Simulation summary

compound & space group & system & theory & remark & surface formation energy [J/m²] \\
\hline
Cd$_{2}$Zn$_{3}$STe$_{4}$ (11$\bar{2}$0) surface & R3m, rhombohedral & 8.6 Å thick film & Stillinger-Weber (force field) & - & 0.60 \\
AgZnPS4 & I-4 & (100) surface, 8.5 Å film & r2SCAN meta-GGA & - & 0.30 \\
VMo$_{4}$Ir$_{5}$ (110) surface & P4/mmm, tetragonal & 7.7 Å thick film & DFT (PBEsol) & - & 3.50 \\
SrPdP (11$\bar{2}$0) surface & P6$_{3}$/mmc, hexagonal & 8.2 Å thick film & TM & doubtful: it includes the strain energy of another functional's geometry & 1.22 \\
K$_{2}$TlVSe$_{4}$ (100) surface & I$\bar{4}$2m, tetragonal & 7.8 Å thick film & DFT-LDA & doubtful: it includes the strain energy of another functional's geometry & 0.26 \\
LiAgSO$_{4}$ (100) surface & I$\bar{4}$, tetragonal & 5.1 Å thick film & DFT (PBEsol) & - & 0.30 \\
V$_{2}$MoAu (001) surface & P4/nmm, tetragonal & 12.3 Å thick film & r2SCAN+SOC & doubtful: it includes the strain energy of another functional's geometry & 1.37 \\
PuRh$_{3}$ (111) surface & Pm$\bar{3}$m, cubic & 6.8 Å thick film & DFT (PBEsol) & - & 2.10 \\
RhAl$_{8}$ (100) surface & I4/mmm, tetragonal & 8.4 Å thick film & rev-vdW-DF2 & doubtful: it includes the strain energy of another functional's geometry & 1.15 \\
RhPt$_{2}$Al$_{4}$ (10$\bar{1}$1) surface & R$\bar{3}$m, rhombohedral & 10.8 Å thick film & HSE06 hybrid DFT & doubtful: it includes the strain energy of another functional's geometry & 1.81 \\
Cu$_{5}$Zn$_{2}$Al (100) surface & I4/mmm, tetragonal & 3.7 Å thick film & DFT (PBEsol) & - & 1.61 \\
Zr$_{5}$C$_{4}$N (010) surface & Immm, orthorhombic & 9.3 Å thick film & PET-OMAD-S (machine-learned potential) & - & 1.74 \\
orthorhombic perovskite SrNbO$_{3}$ (001) surface & - & 8.5 Å thick film & HSE06 hybrid DFT & doubtful: it includes the strain energy of another functional's geometry & 1.31 \\
HgZn$_{3}$STe$_{3}$ (11$\bar{2}$0) surface & P3m1, trigonal & 4.2 Å thick film & SevenNet-0 (machine-learned potential) & - & 0.06 \\
Ir$_{2}$O$_{2}$F$_{3}$ (001) surface & C2/c, monoclinic & 5.4 Å thick film & HSE06 hybrid DFT & doubtful: it includes the strain energy of another functional's geometry & 1.78 \\
Lu2Pt & Pnma & (010) surface, 4.6 Å film & r2SCAN+SOC & doubtful: it includes the strain energy of another functional's geometry & 0.94 \\
YMoN$_{3}$ (100) surface & Ama2, orthorhombic & 3.7 Å thick film & r2SCAN meta-GGA & - & 1.17 \\
Ni$_{2}$AuSn$_{2}$ (11$\bar{2}$0) surface & P3m1, trigonal & 6.4 Å thick film & SevenNet-0 (machine-learned potential) & - & 0.75 \\
Zr4N5 & C2/m & (001) surface, 6.8 Å film & PET-MAD-S 1.6 (machine-learned potential) & - & 1.43 \\
Nb$_{4}$Pt (110) surface & C2/m, monoclinic & 13.0 Å thick film & DFT (PBEsol) & - & 2.54 \\
LaNiCuGa (11$\bar{2}$0) surface & R3m, rhombohedral & 8.4 Å thick film & MS-B86bl & doubtful: it includes the strain energy of another functional's geometry & 1.22 \\
Ti$_{7}$Nb$_{3}$ (110) surface & C2/m, monoclinic & 13.0 Å thick film & PET-OMat-S (machine-learned potential) & - & 1.75 \\
KBiS2 & P-3m1 & (10-10) surface, 14.0 Å film & r2SCAN meta-GGA & - & 0.31 \\
In$_{5}$P$_{2}$As$_{3}$ (100) surface & I$\bar{4}$m2, tetragonal & 6.4 Å thick film & DFT (PBEsol) & - & 0.64 \\